First-principles data

compound & method & energy at the step's foot relative to the terrace [eV] \\
\hline
single bismuth adatom at a close-packed step of Ir(100) & GGA-PBEsol & 0.050 \\